Simulation summary

| Crystal | Space group | Case | measured | Functional | Remark | Magnetic moment per atom [μ_B/atom] |
|---|---|---|---|---|---|---|
| Pt10FeNi | P2/m | - | - | HSE | not the ground state | 0.7 |
| Ru4IrCoSi2 | P-4m2 | - | - | GGA-PBEsol | - | 0.1 |
| Fe4MnGa5 | P4/mmm | - | - | GGA-PBEsol | - | 0.5 |
| Ta2Co7 | C2/m | - | - | optB88-vdW | - | 0.7 |
| NpO2 | Fm-3m | - | - | GGA-PBEsol | - | 1.0 |
| BaVAs2O8 | C2/m | at 15 GPa | - | GGA-PBEsol | - | 0.1 |
| VSiCSn | Pmm2 | - | - | GGA-PBEsol | - | 0.7 |
| GdCo2Ge2 | I4/mmm | +1.5% shear strain between [001] and [100] | - | PBEsol+U | - | 0.0 |
| Co4Pt3 | I4/mmm | - | - | r²SCAN | - | 1.3 |
| SrIrFe | Imma | - | - | LDA | - | 0.9 |
| Rh2O3(II)-type ferric oxide | - | (100) plane strained biaxially by -0.75% | unstrained Fe2O3 (γ (spinel structure), Fd-3m): saturation moment per atom 0.472 μB (1.3 to 4.2 K, ballistic magnetisation) | GGA-PBEsol | - | 0.4 |
| Eu3HgSTe3 | R3m | (11-20) plane strained biaxially by +1% | - | GGA-PBEsol | - | 2.6 |
| Hf6ZrTiP2 | P4/mmm | - | - | HSE | - | 0.2 |
| MnAu4Zn3 | I4/mmm | - | - | GGA-PBEsol | - | 0.5 |
| Ti2CrCN2 | Fmm2 | under an applied pressure of 12 GPa | - | r2SCAN+rVV10 | - | 0.0 |
| NdAlSi2 | P-3m1 | +2.4% biaxial strain in the (0001) plane, other dimensions held | - | r²SCAN | doubtful: the cell isn't fully relaxed | 0.9 |